{"formula": "monoclinic Sr2NaSbBr8", "sg": "P2/m, no. 10", "xc": "HSE", "calculated least direct gap [eV]": 3.32, "calculated band gap with spin-orbit coupling [eV]": 3.18, "calculated least direct gap with spin-orbit coupling [eV]": 3.19}
{"formula": "Pb3Mn5V2O16", "sg": "P-3m1", "xc": "HSE", "calculated least direct gap [eV]": 1.77, "calculated band gap with spin-orbit coupling [eV]": 1.60}
{"formula": "monoclinic UCs4Ge8O20", "sg": "P21/c, no. 14", "xc": "HSE", "calculated least direct gap [eV]": 2.40}
{"formula": "monoclinic NpTlBr4", "sg": "C2/c, no. 15", "xc": "HSE", "calculated least direct gap [eV]": 2.95}
{"formula": "tetragonal Pb2CuO2H2Br3", "sg": "I41/acd, no. 142", "xc": "r2SCAN+rVV10", "calculated least direct gap [eV]": 1.98, "calculated band gap with spin-orbit coupling [eV]": 1.64}
{"formula": "monoclinic UPb3Li2S6", "sg": "C2/m, no. 12", "xc": "HSE", "calculated least direct gap [eV]": 2.34}
{"formula": "C6H2N10O10", "sg": "P21/c", "xc": "HSE", "calculated least direct gap [eV]": 3.80, "calculated band gap with spin-orbit coupling [eV]": 3.80}
{"formula": "trigonal MgTbKBr6", "sg": "P-31c, no. 163", "xc": "r2SCAN+rVV10", "remark": "4f levels left out", "calculated least direct gap [eV]": 4.84}
{"formula": "monoclinic V2Bi4O11", "sg": "P21/c, no. 14", "xc": "HSE", "calculated least direct gap [eV]": 3.57, "calculated band gap with spin-orbit coupling [eV]": 3.44, "calculated least direct gap with spin-orbit coupling [eV]": 3.46}
{"formula": "K2ZnCl2F2", "sg": "I4/mmm", "xc": "HSE", "calculated least direct gap [eV]": 6.12, "calculated band gap with spin-orbit coupling [eV]": 6.03}
{"formula": "rhombohedral YOBr", "sg": "R-3m, no. 166", "xc": "HSE", "calculated least direct gap [eV]": 5.39, "calculated band gap with spin-orbit coupling [eV]": 4.72, "calculated least direct gap with spin-orbit coupling [eV]": 5.21}
{"formula": "tetragonal NiKPS4", "sg": "P42/mnm, no. 136", "xc": "HSE", "calculated least direct gap [eV]": 2.97, "calculated band gap with spin-orbit coupling [eV]": 2.92}
{"formula": "cubic V2TiO7", "sg": "Pa-3, no. 205", "xc": "HSE", "calculated least direct gap [eV]": 3.45, "calculated band gap with spin-orbit coupling [eV]": 3.43}
{"formula": "Fr4PoSe", "sg": "P4/mmm", "xc": "r2SCAN+rVV10", "calculated least direct gap [eV]": 1.35, "calculated band gap with spin-orbit coupling [eV]": 1.03, "calculated least direct gap with spin-orbit coupling [eV]": 1.03}
{"formula": "triclinic NbS2ICl", "sg": "P-1, no. 2", "xc": "HSE", "calculated least direct gap [eV]": 2.48, "calculated band gap with spin-orbit coupling [eV]": 2.27, "calculated least direct gap with spin-orbit coupling [eV]": 2.46}
{"formula": "monoclinic Mn3VP4O16", "sg": "Pm, no. 6", "xc": "HSE", "calculated least direct gap [eV]": 1.73}